## OH-terminated m-ZrO2(-111) (4.5 bridging OH nm⁻²), surface Zr atom (bonded to 6 O, and to I of the adsorbate; 1.6 Å below the adsorbate-free surface's top heavy atom) beside intact adsorbed EtI, coverage 0.75 per nm²
HSE06 ΔSCF on r2SCAN+rVV10 geometries results
remark: its lab check passed, but had no case like this; its calibration, in a metal, may not carry over; less sure for a transition metal in a compound
BE(Zr 3d5/2) relative to E_vac of the surface prior to adsorption (single-line experimental calibration): 185.86 eV

## amorphous InGaZnO_x (In/Ga/Zn molar ratio 10/1/1), O atom (bonded to 4 In; 3.77 Å from the defect) at an O vacancy with one H 2.5 Å away (charge -1; as H on metal; the missing O was bonded to 2 In and 1 Ga; the metals nearest to the vacant site are In at 1.4 Å, Ga at 1.6 Å, In at 2.2 Å, In at 3.2 Å and In at 3.5 Å)
DFT-r2SCAN results
remark: such values missed their lab check; a learned potential made the glass; metals trap two of the electrons, and in HSE06 such forms are almost never as stable as charge +1
C_Q (e²qQ/h) of ¹⁷O: 1.06 MHz
electric field gradient asymmetry parameter: 0.60

## Gd-doped antipolar orthorhombic Pbca HfO2 with 6.25% Gd on the cation sites and 1.56% charge-compensating O vacancies on the O sites, clamped to the polar phase's (001) plane at +2% biaxial strain, in its own lowest orientation, one quasi-random Hf30Gd2O63 cell
r2SCAN+rVV10 results
average volume per cation: 34.06 Å^3
mean of the two in-plane normal stresses (positive in tension): 6.9 GPa

## clean Pt(111), ordered monolayer of the carboxylic acid C9H18O2 (R-COOH → RCOO* + ½ H2, R = octyl), 5 molecules per nm², 1 per cell
rev-vdW-DF2 results
remark: this kind of calculation missed its lab check; such changes were mostly too negative
work function shift ΔΦ on coating: -2.22 eV